With r²SCAN, we obtain for ZrNiH$_3$ (Cmcm) a cell volume per atom of 7.9 Å^3/atom.
With r²SCAN+rVV10, we obtain for K$_2$TeI$_2$Cl$_4$ (I4/m) a cell volume per atom of 32.9 Å^3/atom.
With r²SCAN+rVV10, we obtain for Cs$_2$PdSe$_2$ (Immm) a dn_avg/dP of 20.36 10⁻³ per GPa, a maximum acousto-optic figure of merit M$_2$ for longitudinal waves of 72.69 10⁻¹⁵ s³/kg and a highest value of the Brillouin figure n⁷p²/(ρv) of 939 10⁻⁹ m² s/kg.
With r²SCAN, from the optical spectrum, we obtain for HfTe$_3$ (Pmmn) an ω$_p$,intra of 4.14 eV.
Calculations on CdIBr (Pmmn) with r²SCAN+D4 yield a smallest separation ΔE$_{min}$ to the next band for near-edge hole states of 0.00 eV, a smallest principal effective mass of holes of 0.49 m_0, a highest hole effective mass in any crystal direction of 25.25 m_0, an energy separation between the highest and second-highest valence bands at the VBM k-point of 0.34 eV and a mean in-plane effective mass of electrons m$_e$* of 0.29 m_0.
Calculations on LiZrIn$_2$ (P4/mmm) with isotropic Eliashberg theory in PBEsol yield a superconducting T$_c$ within the isotropic approximation to Eliashberg theory of 0.6 K.
With r²SCAN+rVV10, we obtain for Bi$_2$MnTe$_4$ (R$\bar{3}$m) an E$_{form}$ of -0.34 eV/atom.
Calculations on Cu$_2$AlBS$_4$ (I$\bar{4}$2m) with r²SCAN yield a net spin moment of 0.00 μB/atom.
With DD-r²SCANH with spin-orbit coupling, we obtain for LiGeBr$_3$ (P6$_3$) an offset of the lowest direct gap above the band gap computed with DD-r²SCANH of 0.29 eV.
Calculations on ordered SrSe$_{0.75}$S$_{0.25}$ (R$\bar{3}$m) with HSE06 yield a calculated direct gap E$_g$^dir of 3.70 eV.
Calculations on CaMgNiAl$_2$Si (Cmcm) with r²SCAN yield a net spin moment of 0.00 μB/atom.
With HSE06, we obtain for HfOBr$_2$ (Immm) a calculated direct gap E$_g$^dir of 3.64 eV.
With HSE06, we obtain for ZrSn (F$\bar{4}$3m) a calculated direct gap E$_g$^dir of 0.64 eV and a ρ$_{calc}$ of 4.90 g cm⁻³.
With Boltzmann transport at a constant relaxation time (r²SCAN's bands fitted to HSE06's, with spin-orbit coupling), we obtain for CaO (P6$_3$/mmc) (temperature: 300, bands: hse06, doping: 19) a S (p = 10¹⁹ cm⁻³, T = 300 K, constant τ) of 311 uV/K, a hole conductivity effective mass at 300 K and a carrier concentration of 10¹⁹ cm⁻³ of 1.35 m_0, a Fermi surface complexity factor at a hole concentration of 10¹⁹ cm⁻³ and 300 K of 0.70, a maximum p-type power factor at 300 K (τ = 10 fs) of 3.4 μW/(cm K²), a best-axis power factor S²σ at optimal hole doping at 300 K for a relaxation time of 10 fs of 9.4 μW/(cm K²) and a p-type power factor anisotropy at 300 K (best-axis peak over worst-axis value at the same doping) of 45.7.
Calculations on ordered Cs$_{0.5}$Rb$_{0.5}$Au (R$\bar{3}$m) with r²SCAN+rVV10 yield a ρ$_{calc}$ of 5.97 g cm⁻³, a formation energy with respect to competing phases of 110 meV/atom and a cohesive energy E$_c$ of 2.49 eV/atom.
With r²SCAN+rVV10, we obtain for KBeF$_3$ (Pnma) a cell volume per atom of 13.9 Å^3/atom.